DFT results

When 2H-Ag (under biaxial strain of -1.2% in the (0001) plane) is calculated with r2SCAN (remark: without LO-TO splitting), the ω<sub>max</sub>(Γ) is 164 cm⁻¹. We ran PET-OMat-S (machine-learned potential) on Ba<sub>3</sub>Mg<sub>2</sub>Hf<sub>3</sub>Bi<sub>10</sub> [Amm2] (remark: without LO-TO splitting) and found that its ω<sub>max</sub>(Γ) is 197 cm⁻¹. When Ag<sub>3</sub>Cu<sub>3</sub>Sn<sub>2</sub> [Pm] is calculated with PET-OMAD-S (machine-learned potential) (remark: without LO-TO splitting), the ω<sub>max</sub>(Γ) is 193 cm⁻¹. When cuprite Cu<sub>2</sub>O (under biaxial strain of +1.6% in the (001) plane) is calculated with RPBE (remark: without LO-TO splitting), the ω<sub>max</sub>(Γ) is 580 cm⁻¹. In experiments on unstrained Cu2O (Pn-3m), the highest zone-centre phonon is 79 meV (Γ4- (Γ15-) mode).